Relaxed structures from a DFT study of these cases:
- (cyclopentadienyl)tris(dimethylamido)hafnium adsorbed on 4H-SiC(0001), with one OH on each top Si atom
- the reaction O-H* + HfCp(NMe2)3 → O-Hf(C5H5)(NMe2)2* + HNMe2 (HfCp(NMe2)3 = (cyclopentadienyl)tris(dimethylamido)hafnium) on 4H-SiC(0001), with one OH on each top Si atom
- the reaction O-H* + HfCp(NMe2)3 → O-Hf(NMe2)3* + CpH (HfCp(NMe2)3 = (cyclopentadienyl)tris(dimethylamido)hafnium) on 4H-SiC(0001), with one OH on each top Si atom

They can include metastable forms and reference structures, such as a clean host or a free molecule. Learned potentials proposed many of the starting structures, and made any amorphous part.

A slab (C59H47HfN3O12Si48), relaxed in r2SCAN+rVV10 with the first 36 atoms held:
170
Lattice="10.6518 0 0 -5.3259 9.2248 0 0 0 32.5" pbc="T T F"
H 0 0 6
H 5.326 0 6
H 2.663 1.538 6
H 7.989 1.538 6
H 0 3.075 6
H 5.326 3.075 6
H -2.663 4.613 6
H 2.663 4.613 6
H 0 6.15 6
H 5.326 6.15 6
H -2.663 7.688 6
H 2.663 7.688 6
C 0 0 7.098
C 5.326 0 7.098
C 2.663 1.537 7.098
C 7.989 1.537 7.098
C 0 3.075 7.098
C 5.326 3.075 7.098
C -2.663 4.612 7.098
C 2.663 4.612 7.098
C 0 6.15 7.098
C 5.326 6.15 7.098
C -2.663 7.687 7.098
C 2.663 7.687 7.098
Si 3.551 0 7.729
Si 8.876 0 7.729
Si 0.888 1.537 7.729
Si 6.214 1.537 7.729
Si -1.775 3.075 7.729
Si 3.551 3.075 7.729
Si 0.888 4.612 7.729
Si 6.214 4.612 7.729
Si -1.775 6.15 7.729
Si 3.551 6.15 7.729
Si -4.438 7.687 7.729
Si 0.888 7.687 7.729
C 3.551 0.001 9.617
C 8.877 0.001 9.617
C 0.888 1.536 9.617
C 6.214 1.536 9.617
C -1.775 3.076 9.617
C 3.551 3.076 9.617
C 0.888 4.611 9.617
C 6.214 4.611 9.617
C -1.775 6.151 9.617
C 3.551 6.151 9.617
C -4.438 7.686 9.617
C 0.888 7.686 9.617
Si 2.663 1.539 10.246
Si 7.99 1.539 10.246
Si 0 3.073 10.247
Si 5.326 3.073 10.246
Si -2.662 4.614 10.246
Si 2.663 4.614 10.246
Si 0 6.148 10.246
Si 5.326 6.148 10.245
Si -2.663 7.689 10.246
Si 2.663 7.689 10.246
Si -5.326 9.223 10.247
Si 0 9.223 10.246
C 2.663 1.542 12.129
C 7.99 1.542 12.13
C 0.001 3.07 12.131
C 5.326 3.07 12.129
C -2.662 4.617 12.128
C 2.663 4.617 12.13
C 0.001 6.145 12.13
C 5.327 6.145 12.128
C -2.662 7.692 12.128
C 2.663 7.691 12.129
C 0 9.221 12.128
C 5.326 9.22 12.13
Si 1.776 0.007 12.765
Si 7.101 0.006 12.764
Si 4.438 1.531 12.765
Si 9.765 1.531 12.767
Si 1.776 3.081 12.765
Si 7.102 3.081 12.763
Si -0.888 4.606 12.764
Si 4.439 4.606 12.764
Si -3.55 6.157 12.762
Si 1.776 6.155 12.765
Si -0.887 7.681 12.763
Si 4.439 7.68 12.763
C 1.782 0.017 14.657
C 7.106 0.017 14.655
C 4.442 1.52 14.657
C 9.771 1.52 14.661
C 1.781 3.092 14.657
C 7.107 3.091 14.653
C -0.883 4.595 14.657
C 4.444 4.595 14.655
C -3.544 6.167 14.653
C 1.781 6.166 14.659
C -0.882 7.671 14.652
C 4.444 7.668 14.653
Si 2.674 1.558 15.271
Si 8 1.557 15.266
Si 0.013 3.057 15.267
Si 5.338 3.054 15.263
Si -2.652 4.631 15.261
Si 2.675 4.631 15.268
Si 0.012 6.132 15.263
Si 5.34 6.129 15.261
Si -2.649 7.707 15.264
Si 2.675 7.707 15.262
Si -5.312 9.201 15.263
Si 0.012 9.204 15.265
O 2.779 1.63 16.921
O 8.091 1.635 16.914
O 0.136 2.995 16.913
O 5.446 2.968 16.911
O -2.567 4.709 16.913
O 2.819 4.688 16.909
O 5.453 6.049 16.91
O 0.101 6.066 16.91
O -2.537 7.777 16.913
O 2.786 7.794 16.91
O -5.21 9.105 16.911
O 0.112 9.127 16.916
H 1.995 2.018 17.343
H 7.288 2.005 17.315
H 4.649 2.589 17.318
H 7.287 5.097 17.307
H -0.715 5.732 17.314
H 4.666 5.66 17.324
H -3.335 8.131 17.335
H 1.991 8.165 17.324
H 4.65 8.709 17.31
H -0.692 8.764 17.322
H -0.642 2.627 17.358
H 2.03 4.935 17.415
H -0.507 1.174 18.896
H 4.174 4.109 18.949
H 3.501 6.441 18.975
H -1.524 4.719 19.098
H 0.206 6.752 19.32
H -1.435 2.536 19.542
H 1.762 0.73 19.707
C -0.731 1.746 19.805
H 3.389 2.941 20.011
C 3.746 3.973 19.95
C -1.148 5.137 20.022
C 3.159 6.271 20.006
C -0.245 6.216 20.142
N 2.673 4.922 20.2
H 2.383 7.008 20.217
N 0.477 2.278 20.402
H 9.405 1.054 20.491
C 1.403 1.18 20.646
H 4.564 4.089 20.679
H 4.013 6.486 20.668
Hf 0.972 4.166 21.06
H 0.916 0.377 21.221
H 2.268 1.513 21.222
C -1.473 4.69 21.327
C -0.003 6.433 21.519
H -2.132 3.87 21.572
H 0.658 7.176 21.942
C -0.767 5.492 22.253
H 3.446 4.943 22.812
N 1.801 3.647 22.854
H 0.256 2.283 23.257
H -0.794 5.398 23.328
C 2.914 4.295 23.511
C 1.091 2.773 23.764
H 3.629 3.558 23.905
H 1.75 1.983 24.156
H 2.588 4.911 24.365
H 0.689 3.316 24.634

A slab (C59H47HfN3O12Si48), relaxed in r2SCAN+rVV10 with the first 36 atoms held:
170
Lattice="10.6518 0 0 -5.3259 9.2248 0 0 0 32.5" pbc="T T F"
H 0 0 6
H 5.326 0 6
H 2.663 1.538 6
H 7.989 1.538 6
H 0 3.075 6
H 5.326 3.075 6
H -2.663 4.613 6
H 2.663 4.613 6
H 0 6.15 6
H 5.326 6.15 6
H -2.663 7.688 6
H 2.663 7.688 6
C 0 0 7.098
C 5.326 0 7.098
C 2.663 1.537 7.098
C 7.989 1.537 7.098
C 0 3.075 7.098
C 5.326 3.075 7.098
C -2.663 4.612 7.098
C 2.663 4.612 7.098
C 0 6.15 7.098
C 5.326 6.15 7.098
C -2.663 7.687 7.098
C 2.663 7.687 7.098
Si 3.551 0 7.729
Si 8.876 0 7.729
Si 0.888 1.537 7.729
Si 6.214 1.537 7.729
Si -1.775 3.075 7.729
Si 3.551 3.075 7.729
Si 0.888 4.612 7.729
Si 6.214 4.612 7.729
Si -1.775 6.15 7.729
Si 3.551 6.15 7.729
Si -4.438 7.687 7.729
Si 0.888 7.687 7.729
C 3.551 0.001 9.617
C 8.877 0.001 9.617
C 0.888 1.536 9.617
C 6.214 1.536 9.617
C -1.775 3.076 9.617
C 3.551 3.076 9.617
C 0.888 4.611 9.617
C 6.214 4.611 9.617
C -1.775 6.151 9.617
C 3.551 6.151 9.617
C -4.438 7.686 9.617
C 0.888 7.686 9.617
Si 2.663 1.539 10.246
Si 7.99 1.539 10.246
Si 0 3.073 10.247
Si 5.326 3.073 10.246
Si -2.662 4.614 10.246
Si 2.663 4.614 10.246
Si 0 6.148 10.246
Si 5.326 6.148 10.245
Si -2.663 7.689 10.245
Si 2.663 7.689 10.246
Si -5.326 9.223 10.246
Si 0 9.223 10.246
C 2.663 1.542 12.129
C 7.99 1.542 12.13
C 0 3.07 12.131
C 5.326 3.07 12.129
C -2.662 4.617 12.128
C 2.663 4.617 12.13
C 0 6.145 12.13
C 5.327 6.145 12.128
C -2.663 7.692 12.128
C 2.663 7.691 12.129
C 0 9.221 12.128
C 5.326 9.22 12.13
Si 1.776 0.007 12.765
Si 7.101 0.006 12.764
Si 4.438 1.531 12.765
Si 9.765 1.531 12.767
Si 1.776 3.081 12.765
Si 7.101 3.081 12.762
Si -0.888 4.606 12.764
Si 4.439 4.606 12.763
Si -3.55 6.157 12.762
Si 1.776 6.156 12.765
Si -0.887 7.682 12.763
Si 4.439 7.68 12.762
C 1.782 0.017 14.657
C 7.106 0.017 14.655
C 4.442 1.52 14.657
C 9.77 1.52 14.661
C 1.781 3.092 14.657
C 7.107 3.091 14.653
C -0.883 4.595 14.657
C 4.444 4.595 14.654
C -3.544 6.168 14.653
C 1.781 6.166 14.659
C -0.882 7.671 14.653
C 4.444 7.668 14.653
Si 2.674 1.558 15.271
Si 7.999 1.557 15.266
Si 0.013 3.057 15.267
Si 5.338 3.054 15.262
Si -2.653 4.631 15.261
Si 2.675 4.631 15.267
Si 0.012 6.132 15.264
Si 5.34 6.129 15.26
Si -2.649 7.707 15.264
Si 2.676 7.707 15.262
Si -5.313 9.202 15.263
Si 0.012 9.205 15.265
O 2.78 1.629 16.921
O 8.088 1.635 16.913
O 0.138 2.997 16.913
O 5.445 2.969 16.911
O -2.568 4.709 16.913
O 2.821 4.688 16.909
O 5.452 6.048 16.909
O 0.101 6.066 16.911
O -2.539 7.778 16.913
O 2.787 7.794 16.91
O -5.21 9.107 16.91
O 0.111 9.126 16.916
H 1.994 2.013 17.343
H 7.285 2.006 17.313
H 4.649 2.588 17.317
H 7.285 5.099 17.305
H -0.713 5.727 17.314
H 4.664 5.658 17.321
H -3.336 8.137 17.334
H 1.993 8.166 17.324
H 4.651 8.71 17.311
H -0.692 8.762 17.321
H -0.639 2.632 17.363
H 2.034 4.936 17.417
H -0.568 1.182 18.89
H 4.157 4.079 18.953
H 3.503 6.414 18.983
H -1.552 4.748 19.1
H 0.192 6.766 19.34
H 9.172 2.555 19.535
H 1.674 0.691 19.722
C -0.787 1.756 19.8
C 3.707 3.933 19.944
H 3.331 2.907 19.977
C -1.172 5.153 20.027
C 3.151 6.24 20.01
N 2.645 4.896 20.188
C -0.26 6.224 20.157
H 2.384 6.985 20.222
N 0.424 2.271 20.405
H 9.336 1.07 20.482
C 1.33 1.159 20.658
H 4.513 4.02 20.69
H 4.004 6.438 20.679
Hf 0.942 4.156 21.056
H 0.833 0.373 21.247
H 2.206 1.483 21.223
C -1.499 4.695 21.328
C -0.015 6.424 21.536
H -2.162 3.876 21.564
H 0.653 7.156 21.966
C -0.785 5.48 22.261
N 1.782 3.626 22.841
H 3.441 4.904 22.781
H 0.232 2.273 23.261
H -0.81 5.374 23.335
C 2.913 4.258 23.483
C 1.078 2.755 23.758
H 3.626 3.51 23.863
H 1.737 1.96 24.139
H 2.607 4.872 24.346
H 0.691 3.299 24.635

A slab (C59H47HfN3O12Si48), relaxed in r2SCAN+rVV10 with the first 36 atoms held:
170
Lattice="10.6518 0 0 -5.3259 9.2248 0 0 0 32.5" pbc="T T F"
H 0 0 6
H 5.326 0 6
H 2.663 1.538 6
H 7.989 1.538 6
H 0 3.075 6
H 5.326 3.075 6
H -2.663 4.613 6
H 2.663 4.613 6
H 0 6.15 6
H 5.326 6.15 6
H -2.663 7.688 6
H 2.663 7.688 6
C 0 0 7.098
C 5.326 0 7.098
C 2.663 1.537 7.098
C 7.989 1.537 7.098
C 0 3.075 7.098
C 5.326 3.075 7.098
C -2.663 4.612 7.098
C 2.663 4.612 7.098
C 0 6.15 7.098
C 5.326 6.15 7.098
C -2.663 7.687 7.098
C 2.663 7.687 7.098
Si 3.551 0 7.729
Si 8.876 0 7.729
Si 0.888 1.537 7.729
Si 6.214 1.537 7.729
Si -1.775 3.075 7.729
Si 3.551 3.075 7.729
Si 0.888 4.612 7.729
Si 6.214 4.612 7.729
Si -1.775 6.15 7.729
Si 3.551 6.15 7.729
Si -4.438 7.687 7.729
Si 0.888 7.687 7.729
C 3.551 0.001 9.617
C 8.877 0.001 9.617
C 0.888 1.536 9.617
C 6.214 1.536 9.617
C -1.775 3.076 9.617
C 3.551 3.076 9.617
C 0.888 4.611 9.617
C 6.214 4.611 9.617
C -1.775 6.151 9.617
C 3.551 6.151 9.617
C -4.437 7.686 9.617
C 0.888 7.686 9.617
Si 2.664 1.539 10.245
Si 7.989 1.539 10.246
Si 0 3.073 10.245
Si 5.326 3.073 10.246
Si -2.663 4.614 10.246
Si 2.663 4.615 10.246
Si 0 6.148 10.247
Si 5.326 6.149 10.246
Si -2.662 7.689 10.246
Si 2.663 7.689 10.246
Si -5.326 9.223 10.246
Si 0 9.223 10.247
C 2.664 1.542 12.128
C 7.99 1.542 12.129
C 0.001 3.071 12.128
C 5.327 3.07 12.13
C -2.663 4.617 12.13
C 2.664 4.618 12.128
C 0.001 6.146 12.131
C 5.326 6.146 12.128
C -2.662 7.692 12.13
C 2.663 7.692 12.129
C 0.001 9.22 12.131
C 5.326 9.22 12.129
Si 1.776 0.006 12.762
Si 7.102 0.006 12.765
Si 4.438 1.531 12.764
Si 9.765 1.531 12.763
Si 1.777 3.082 12.762
Si 7.102 3.081 12.765
Si -0.887 4.606 12.763
Si 4.439 4.607 12.763
Si -3.551 6.156 12.763
Si 1.776 6.157 12.765
Si -0.887 7.681 12.767
Si 4.438 7.681 12.764
C 1.781 0.017 14.652
C 7.107 0.017 14.656
C 4.443 1.521 14.657
C 9.771 1.521 14.654
C 1.782 3.093 14.652
C 7.107 3.091 14.659
C -0.881 4.594 14.655
C 4.444 4.597 14.653
C -3.546 6.167 14.654
C 1.782 6.167 14.658
C -0.881 7.67 14.662
C 4.443 7.67 14.657
Si 2.674 1.556 15.261
Si 8.002 1.557 15.267
Si 0.014 3.054 15.26
Si 5.338 3.058 15.264
Si -2.65 4.633 15.263
Si 2.677 4.632 15.264
Si 0.014 6.128 15.266
Si 5.338 6.13 15.265
Si -2.653 7.707 15.265
Si 2.674 7.708 15.27
Si -5.314 9.204 15.262
Si 0.014 9.208 15.266
O 2.757 1.633 16.913
O 8.147 1.614 16.908
O 0.13 2.973 16.91
O 5.431 2.993 16.911
O -2.54 4.72 16.91
O 2.79 4.7 16.913
O 0.117 6.035 16.914
O 5.436 6.053 16.915
O -2.566 7.783 16.912
O 2.78 7.782 16.92
O -5.209 9.119 16.911
O 0.142 9.152 16.912
H 1.956 2.022 17.303
H -0.656 2.581 17.324
H 4.618 2.654 17.316
H 1.991 5.046 17.339
H 7.316 5.088 17.324
H -0.676 5.642 17.315
H 4.632 5.691 17.321
H -3.369 8.153 17.313
H 1.995 8.17 17.341
H 4.648 8.737 17.317
H 7.358 1.866 17.412
H -0.639 8.799 17.365
H -0.652 7.387 18.867
H 9.449 0.974 18.971
H -1.832 3.317 18.969
H 3.735 1.732 19.116
H 5.519 3.718 19.332
H -1.542 8.771 19.519
H 1.611 6.894 19.656
C -0.86 7.961 19.779
C 9.01 0.856 19.971
C 4.131 2.133 20.038
C 8.462 3.164 19.997
H 3.31 9.055 20.04
N 7.95 1.826 20.199
C 5.064 3.187 20.156
H 7.697 3.916 20.191
N 0.36 8.456 20.38
H -1.397 7.278 20.459
C 1.26 7.333 20.604
H 9.824 0.966 20.705
H -1.339 3.37 20.667
Hf 6.233 1.101 21.053
H 0.754 6.529 21.161
H 2.132 7.634 21.188
C 3.806 1.687 21.344
C 5.322 3.39 21.532
H 3.128 0.883 21.59
H 6.006 4.113 21.953
C 4.541 2.465 22.268
N 7.051 0.538 22.838
H 8.729 1.793 22.82
H 0.15 8.426 23.219
H 4.522 2.365 23.342
C 8.179 1.147 23.507
C 0.996 8.89 23.734
H 8.875 0.385 23.891
H 1.637 8.08 24.113
H 7.868 1.756 24.371
H 5.931 0.204 24.613

A slab (C59H47HfN3O12Si48), relaxed in r2SCAN+rVV10 with the first 36 atoms held:
170
Lattice="10.6518 0 0 -5.3259 9.2248 0 0 0 32.5" pbc="T T F"
H 0 0 6
H 5.326 0 6
H 2.663 1.538 6
H 7.989 1.538 6
H 0 3.075 6
H 5.326 3.075 6
H -2.663 4.613 6
H 2.663 4.613 6
H 0 6.15 6
H 5.326 6.15 6
H -2.663 7.688 6
H 2.663 7.688 6
C 0 0 7.098
C 5.326 0 7.098
C 2.663 1.537 7.098
C 7.989 1.537 7.098
C 0 3.075 7.098
C 5.326 3.075 7.098
C -2.663 4.612 7.098
C 2.663 4.612 7.098
C 0 6.15 7.098
C 5.326 6.15 7.098
C -2.663 7.687 7.098
C 2.663 7.687 7.098
Si 3.551 0 7.729
Si 8.876 0 7.729
Si 0.888 1.537 7.729
Si 6.214 1.537 7.729
Si -1.775 3.075 7.729
Si 3.551 3.075 7.729
Si 0.888 4.612 7.729
Si 6.214 4.612 7.729
Si -1.775 6.15 7.729
Si 3.551 6.15 7.729
Si -4.438 7.687 7.729
Si 0.888 7.687 7.729
C 3.551 0.001 9.617
C 8.876 0.001 9.617
C 0.887 1.536 9.617
C 6.214 1.537 9.617
C -1.775 3.076 9.617
C 3.551 3.076 9.617
C 0.888 4.611 9.616
C 6.214 4.612 9.617
C -1.775 6.151 9.617
C 3.551 6.151 9.617
C -4.438 7.686 9.617
C 0.888 7.686 9.617
Si 2.663 1.539 10.245
Si 7.989 1.539 10.246
Si 0 3.073 10.246
Si 5.326 3.073 10.246
Si -2.663 4.614 10.246
Si 2.663 4.614 10.246
Si 0 6.148 10.246
Si 5.327 6.149 10.247
Si -2.663 7.688 10.247
Si 2.663 7.689 10.247
Si 0.001 9.223 10.246
Si 5.326 9.223 10.246
C 2.663 1.542 12.128
C 7.989 1.542 12.13
C 0 3.071 12.129
C 5.326 3.071 12.129
C -2.663 4.617 12.13
C 2.663 4.617 12.129
C 0 6.145 12.129
C 5.327 6.146 12.131
C -2.663 7.691 12.131
C 2.664 7.692 12.13
C 0.001 9.22 12.128
C 5.325 9.22 12.129
Si 1.775 0.007 12.763
Si 7.102 0.006 12.765
Si 4.438 1.53 12.761
Si 9.764 1.531 12.764
Si 1.775 3.082 12.763
Si 7.102 3.081 12.764
Si -0.888 4.606 12.763
Si 4.438 4.607 12.763
Si -3.55 6.155 12.769
Si 1.775 6.157 12.764
Si -0.886 7.681 12.763
Si 4.439 7.681 12.767
C 1.78 0.018 14.653
C 7.107 0.017 14.657
C 4.442 1.519 14.651
C 9.769 1.52 14.655
C 1.781 3.092 14.656
C 7.107 3.091 14.657
C -0.884 4.596 14.653
C 4.444 4.597 14.654
C -3.544 6.165 14.666
C 1.78 6.167 14.656
C -0.88 7.671 14.655
C 4.444 7.671 14.66
Si 2.675 1.557 15.262
Si 8.002 1.556 15.267
Si 0.01 3.055 15.261
Si 5.336 3.055 15.253
Si -2.65 4.629 15.272
Si 2.675 4.633 15.264
Si 0.01 6.129 15.263
Si 5.338 6.13 15.274
Si -2.649 7.71 15.263
Si 2.675 7.707 15.268
Si -5.313 9.206 15.266
Si 0.012 9.206 15.264
O 2.787 1.632 16.912
O 8.119 1.62 16.915
O 0.117 2.984 16.908
O 5.43 2.975 16.9
O -2.5 4.669 16.918
O 2.783 4.713 16.913
O 0.099 6.041 16.913
O 5.427 6.054 16.922
O -2.541 7.809 16.906
O 2.768 7.781 16.918
O -5.2 9.133 16.915
O 0.118 9.136 16.914
H 1.989 1.985 17.336
H 7.328 1.975 17.349
H 4.63 2.599 17.301
H -0.698 2.677 17.338
H 1.992 5.093 17.327
H -0.653 5.564 17.302
H 4.626 5.682 17.325
H -3.318 8.219 17.317
H 1.975 8.167 17.322
H -0.697 8.813 17.33
H 4.652 8.781 17.335
H 7.351 4.879 17.423
H -1.196 7.01 18.948
H 0.989 4.036 18.963
H 4.843 4.101 19.038
H 6.203 2.144 19.104
H -3.861 6.911 19.109
H 0.524 5.619 19.601
H -0.175 1.995 19.752
C 0.656 4.57 19.864
C -3.179 6.982 19.945
C -1.769 7.017 19.863
C 6.666 2.478 20.043
C 5.256 4.39 20.014
H 7.694 2.107 20.051
H 5.192 5.474 20.097
N 6.62 3.926 20.174
N -0.563 3.991 20.393
H 1.477 4.503 20.597
C -0.328 2.58 20.672
H 4.593 3.955 20.78
H 6.121 1.977 20.86
Hf -2.361 4.808 20.983
H -1.16 2.141 21.226
C -1.253 7.053 21.182
H 0.576 2.449 21.288
C -3.536 6.994 21.315
H -0.209 7.072 21.456
H 6.113 6.959 21.715
C -2.345 7.043 22.08
H 6.108 3.548 22.81
N 8.17 3.927 22.825
H -0.437 4.201 23.214
H -2.285 7.058 23.158
C 6.947 3.567 23.508
C -1.359 3.938 23.738
H 7.027 2.571 23.97
H -1.21 2.95 24.199
H 6.7 4.274 24.317
H -1.499 4.658 24.561

A slab (C59H47HfN3O12Si48), relaxed in r2SCAN+rVV10 with the first 36 atoms held:
170
Lattice="10.6518 0 0 -5.3259 9.2248 0 0 0 32.5" pbc="T T F"
H 0 0 6
H 5.326 0 6
H 2.663 1.538 6
H 7.989 1.538 6
H 0 3.075 6
H 5.326 3.075 6
H -2.663 4.613 6
H 2.663 4.613 6
H 0 6.15 6
H 5.326 6.15 6
H -2.663 7.688 6
H 2.663 7.688 6
C 0 0 7.098
C 5.326 0 7.098
C 2.663 1.537 7.098
C 7.989 1.537 7.098
C 0 3.075 7.098
C 5.326 3.075 7.098
C -2.663 4.612 7.098
C 2.663 4.612 7.098
C 0 6.15 7.098
C 5.326 6.15 7.098
C -2.663 7.687 7.098
C 2.663 7.687 7.098
Si 3.551 0 7.729
Si 8.876 0 7.729
Si 0.888 1.537 7.729
Si 6.214 1.537 7.729
Si -1.775 3.075 7.729
Si 3.551 3.075 7.729
Si 0.888 4.612 7.729
Si 6.214 4.612 7.729
Si -1.775 6.15 7.729
Si 3.551 6.15 7.729
Si -4.438 7.687 7.729
Si 0.888 7.687 7.729
C 3.551 0.001 9.617
C 8.877 0.001 9.617
C 0.888 1.536 9.617
C 6.214 1.536 9.617
C -1.775 3.076 9.617
C 3.551 3.076 9.617
C 0.888 4.611 9.617
C 6.214 4.611 9.617
C -1.775 6.151 9.617
C 3.551 6.151 9.617
C -4.438 7.686 9.617
C 0.888 7.686 9.617
Si 2.663 1.539 10.246
Si 7.989 1.539 10.246
Si 0 3.073 10.246
Si 5.326 3.073 10.246
Si -2.663 4.614 10.246
Si 2.663 4.614 10.245
Si 0 6.148 10.246
Si 5.326 6.148 10.246
Si -2.663 7.689 10.246
Si 2.663 7.689 10.246
Si -5.326 9.223 10.246
Si 0 9.223 10.247
C 2.664 1.542 12.129
C 7.989 1.541 12.129
C 0 3.071 12.129
C 5.326 3.07 12.129
C -2.663 4.616 12.13
C 2.663 4.617 12.128
C 0 6.146 12.129
C 5.326 6.145 12.129
C -2.662 7.692 12.129
C 2.664 7.692 12.129
C 0 9.22 12.13
C 5.326 9.221 12.129
Si 1.776 0.007 12.763
Si 7.101 0.006 12.766
Si 4.438 1.531 12.765
Si 9.764 1.531 12.765
Si 1.775 3.082 12.763
Si 7.101 3.08 12.763
Si -0.887 4.606 12.764
Si 4.438 4.606 12.763
Si -3.551 6.156 12.764
Si 1.776 6.156 12.763
Si -0.887 7.681 12.765
Si 4.439 7.681 12.764
C 1.782 0.018 14.654
C 7.106 0.016 14.658
C 4.444 1.52 14.659
C 9.77 1.521 14.657
C 1.78 3.094 14.653
C 7.106 3.089 14.654
C -0.882 4.596 14.657
C 4.444 4.597 14.655
C -3.546 6.166 14.655
C 1.782 6.167 14.653
C -0.883 7.67 14.658
C 4.445 7.671 14.656
Si 2.674 1.56 15.262
Si 8.001 1.556 15.268
Si 0.012 3.056 15.266
Si 5.338 3.057 15.263
Si -2.652 4.629 15.26
Si 2.675 4.633 15.263
Si 0.014 6.131 15.265
Si 5.339 6.131 15.266
Si -2.652 7.706 15.263
Si 2.676 7.706 15.266
Si -5.313 9.205 15.263
Si 0.011 9.204 15.269
O 8.112 1.627 16.915
O 2.758 1.659 16.913
O 0.126 2.986 16.915
O 5.442 2.993 16.913
O -2.552 4.691 16.905
O 2.775 4.71 16.913
O 0.137 6.064 16.912
O 5.439 6.055 16.916
O -2.565 7.788 16.913
O 2.786 7.773 16.913
O -5.19 9.134 16.909
O 0.124 9.133 16.916
H 7.317 1.984 17.34
H 1.969 2.085 17.287
H -0.663 2.614 17.339
H 4.637 2.648 17.331
H 7.29 5.017 17.326
H 1.982 5.099 17.317
H 4.631 5.704 17.323
H 1.987 8.125 17.334
H -3.371 8.168 17.3
H -0.648 5.707 17.354
H -0.66 8.781 17.366
H 4.673 8.793 17.356
H 2.07 0.472 18.904
H 5.376 1.373 19.026
H -2.016 6.245 19.006
H 6.436 7.201 19.221
H 1.227 8.591 19.34
H -0.811 5.004 19.393
C 1.681 0.05 19.819
H -2.512 4.73 19.786
C -1.726 5.504 19.755
C 4.904 1.294 20.015
H 3.914 1.746 19.958
C -4.133 7.958 19.988
C 0.829 8.532 20.364
N -0.493 9.138 20.445
H 5.512 1.9 20.707
H 0.795 7.482 20.659
N -1.506 6.122 21.044
H 1.55 9.05 21.015
C 1.603 0.709 21.068
H 1.907 1.725 21.274
C 6.143 7.804 21.346
Hf -1.989 8.085 21.363
H -0.04 4.73 21.65
H 5.739 6.906 21.79
C -0.993 5.16 21.995
C -4.259 9.026 22.011
H -1.687 4.316 22.139
H -0.82 5.632 22.963
H 0.893 0.003 23.057
H 5.534 0.301 23.074
N -1.448 8.266 23.316
H -3.043 7.039 23.937
C -0.384 9.074 23.871
C -2.25 7.664 24.359
H 4.549 0.659 24.505
H 0.289 8.473 24.499
H -1.641 7.017 25.009
H -2.725 8.419 25.006
